Simulation summary

Zn$_3$Co$_2$Al$_4$O$_{12}$ [C2/m, #12]
functional: r2SCAN+U
electrons per atom (filled shells, Zn 3d): 9.9
band centre from the valence band top (filled shells, Zn 3d): -4.02 eV
electrons per atom (filled shells, Co 3d): 7.2
band centre from the valence band top (filled shells, Co 3d): -1.54 eV
electrons per atom (filled shells, Al 3p): 0.6
band centre from the valence band top (filled shells, Al 3p): -4.11 eV

ScIr$_2$PdB [P4/mmm, #123]
functional: r2SCAN meta-GGA
electrons per atom (filled shells, Sc 3d): 1.7
band centre from the Fermi level (filled shells, Sc 3d): -3.05 eV
electrons per atom (filled shells, Ir 5d): 8.0
band centre from the Fermi level (filled shells, Ir 5d): -3.20 eV
electrons per atom (filled shells, Pd 4d): 9.2
band centre from the Fermi level (filled shells, Pd 4d): -3.94 eV

Cs$_3$AuIBr [P2$_1$/m, #11]
functional: r2SCAN+rVV10
electrons per atom (filled shells, Cs 5p): 6.0
band centre from the valence band top (filled shells, Cs 5p): -10.06 eV
electrons per atom (filled shells, Au 5d): 9.9
band centre from the valence band top (filled shells, Au 5d): -3.17 eV
electrons per atom (filled shells, I 5p): 5.7
band centre from the valence band top (filled shells, I 5p): -3.58 eV

Ti$_6$In$_2$C [Fm$\bar{3}$m, #225]
functional: r2SCAN meta-GGA
electrons per atom (filled shells, C 2p): 3.4
band centre from the Fermi level (filled shells, C 2p): -3.68 eV